Calculated properties

crystal, space group, system, functional, remark, result
trisodium nitride (Na₃N), "Pm-3m, no. 221", "neutral N monovacancy, 32-atom cell", r²SCAN, -, density of states within about 0.4 eV of the Fermi level 0.212 states/eV per atom
Pt₇AlGe₂, "I4/mmm, no. 139", -, LDA, -, density of states within about 0.4 eV of the Fermi level 0.426 states/eV per atom
Ta₄InC₂P, "P-6m2, no. 187", "Hf dopant on a Ta site (site 1 of 2), 1 in 16", r²SCAN, -, density of states within about 0.4 eV of the Fermi level 0.355 states/eV per atom
Sr7Ag3, P63mc, "Li substituting for Ag, 16.7% Li", vdW-DF-C09, -, density of states within about 0.4 eV of the Fermi level 0.814 states/eV per atom
Hf4NiPtSi6, Fmm2, -, r²SCAN, -, density of states within about 0.4 eV of the Fermi level 0.270 states/eV per atom; energy of mixing from Hf2NiSi3 and Hf2PtSi3 in the Fmmm structure 2.787 meV/atom
MgY₂ScC, "P4/mmm, no. 123", "neutral Mg-on-Sc antisite, 40-atom cell", r2SCAN+SOC, -, density of states within about 0.4 eV of the Fermi level 0.825 states/eV per atom
Y₅As₃, "P6₃/mcm, no. 193", -, SG4, -, density of states within about 0.4 eV of the Fermi level 0.725 states/eV per atom
D03 trimanganese silicide, -, "Bi dopant on a Si site, 25% Bi", GGA-PBEsol, doubtful, density of states within about 0.4 eV of the Fermi level 0.863 states/eV per atom; spin polarisation near the Fermi level 67.85 %; net spin moment of the cell 5.135 μB; largest spin moment on one atom 2.581 μB
Ta₂Sn₃Se₁₀, "P-3m1, no. 164", -, LDA, -, density of states within about 0.4 eV of the Fermi level 0.294 states/eV per atom
Y₂Ru₃CoSi₄, "P-4m2, no. 115", "Ir dopant on a Co site, 1 in 4", r²SCAN, -, density of states within about 0.4 eV of the Fermi level 0.441 states/eV per atom
Pt5NiGe3, Cm, "neutral Pt-on-Ge antisite (next to 1 Ni and 8 Pt), 27-atom cell", GGA-PBEsol, -, density of states within about 0.4 eV of the Fermi level 0.465 states/eV per atom
disilicon carbide (Si₂C), "I-4m2, no. 119", "neutral Si monovacancy (next to 4 C), 54-atom cell", LDA, -, density of states within about 0.4 eV of the Fermi level 0.177 states/eV per atom